{"formula": "ZrTiSi2", "sg": "Pmn21", "case": "(100) surface, 5.5 Å film", "xc": "GGA-PBEsol", "surface energy [J/m2]": 2.1}
{"formula": "Sr3CrN3", "sg": "P63/m", "case": "(0001) surface, 10.5 Å film", "xc": "r²SCAN", "remark": "doubtful: it includes the strain energy of another functional's geometry", "surface energy [J/m2]": 0.7}
{"formula": "NiAs-type PdTe", "case": "(11-20) slab, slab thickness = 10.5 Å", "xc": "MACE-MPA-0 (machine-learned potential)", "surface energy [J/m2]": 0.4}
{"formula": "cubic GeTe", "case": "(100) slab, slab thickness = 12.0 Å", "xc": "GGA-PBEsol", "remark": "doubtful: the cells may differ in a second way, such as a distortion that only some of them made, so their differences needn't come from the stated change", "surface energy [J/m2]": 0.2}
{"formula": "CaZn2Sb2", "sg": "No. 164", "case": "(11-20) slab, slab thickness = 6.7 Å", "xc": "GGA-PBE", "surface energy [J/m2]": 0.5}
{"formula": "Sc2InN3", "sg": "No. 71", "case": "(001) slab, slab thickness = 14.5 Å", "xc": "DFT-LDA", "remark": "doubtful: it includes the strain energy of another functional's geometry", "surface energy [J/m2]": 3.0}
{"formula": "HfSiO4", "sg": "No. 65", "case": "(010) slab, slab thickness = 13.0 Å", "xc": "GGA-PBE", "remark": "doubtful: it includes the strain energy of another functional's geometry", "surface energy [J/m2]": 1.2}
{"formula": "CdZnSeTe", "sg": "P3m1", "case": "(11-20) surface, 6.4 Å film", "xc": "SevenNet-l3i5 (machine-learned potential)", "surface energy [J/m2]": 0.1}
{"formula": "trigonal K2GeF6", "case": "(10-10) slab, slab thickness = 19.5 Å", "xc": "GGA-PBEsol", "surface energy [J/m2]": 0.2}
{"formula": "TaMoGe2Si2", "sg": "No. 12", "case": "(100) slab, slab thickness = 4.1 Å", "xc": "GGA-PBE", "remark": "doubtful: it includes the strain energy of another functional's geometry", "surface energy [J/m2]": 1.6}
{"formula": "zinc-blende AlAs", "sg": "F-43m", "case": "(110) surface, 4.1 Å film", "xc": "MACE-MPA-0 (machine-learned potential)", "surface energy [J/m2]": 0.6}
{"formula": "Sn2S3Te", "sg": "Imm2", "case": "(110) surface, 16.3 Å film", "xc": "GGA-PBEsol", "remark": "doubtful: it includes the strain energy of another functional's geometry", "surface energy [J/m2]": 0.4}
{"formula": "CuZr2", "sg": "C2/m", "case": "(110) surface, 6.0 Å film", "xc": "GGA-PBEsol", "surface energy [J/m2]": 1.9}
{"formula": "GeSi2N4", "sg": "No. 11", "case": "(010) slab, slab thickness = 7.4 Å", "xc": "PBE+D3(BJ)", "remark": "doubtful: it includes the strain energy of another functional's geometry", "surface energy [J/m2]": 2.8}
{"formula": "WC-type WN", "case": "(11-20) slab, slab thickness = 5.7 Å", "xc": "GGA-PBEsol", "surface energy [J/m2]": 2.0}
{"formula": "rutile (TiO2)", "case": "(100) slab, slab thickness = 11.5 Å", "xc": "GGA-PBE", "remark": "doubtful: it includes the strain energy of another functional's geometry", "surface energy [J/m2]": 0.7, "observed": "TiO2 (rutile, P42/mnm): mean surface energy 2.2 J/m² (anhydrous surface)"}